r2SCAN+rVV10 predicts that KAsS2 [R-3m] (remark: doubtful: it includes the strain energy of another functional's geometry) has a formation enthalpy of -0.68 eV atom⁻¹.

PBEsol predicts that Cu4ICl3 [P-43m] has a formation enthalpy of -0.37 eV atom⁻¹.